According to r2SCAN+rVV10, the band of the rock of CH3 bonded to N (the 3rd highest in wavenumber of 4 such; 2 modes per cell) at the reacting site after the step O-H* + SiMe2(NMe2)2 → O-SiMe(NMe2)2* + CH4 on α-cristobalite SiO2(101) with 4.9 single silanols per nm² (1.6 nm² cell) (remark: such values missed their lab check in r2SCAN+rVV10; the product may have lower forms) has an intensity-weighted mean harmonic frequency of 1174 1/cm and a harmonic freq. (deuterated, H → D) of 941 1/cm.